HSE06 ΔSCF on r2SCAN+rVV10 geometries gives an N atom (bonded to 2 C and Si, and to Zr of the surface) of intact adsorbed SiH2(NEt2)2 on monoclinic ZrO₂(1̄11) hydroxylated to 4.5 bridged OH groups/nm² (adsorbed at an areal density of 0.75/nm²) (remark: not checked against measurements; a bond of the surface opens) a core-level N 1s binding-energy shift (relative to N bonded to 2 C and Si in gaseous SiH2(NEt2)2) of -0.41 eV.